Rh(acac)3 adsorbed on Rh(211) precovered with 5.6 NH per nm², 1.78 nm² cell, acac: acetylacetonate
functional: rev-vdW-DF2
longest C–C bond in the adsorbed species: 1.51 Å
largest Rh-O bond length inside the adsorbate: 2.02 Å
largest C-O bond length inside the adsorbate: 1.29 Å